Calculated properties

A 2D sheet of ordered In0.5Ga0.5S (two monolayers stacked with a 180° twist, sulfur above gallium) was studied in PBE+D3, where its calculated smallest direct gap equals 1.518 eV.

Within HSEsol, InBSb2 [P-4m2] is found to have a calculated band gap of 0.00 eV.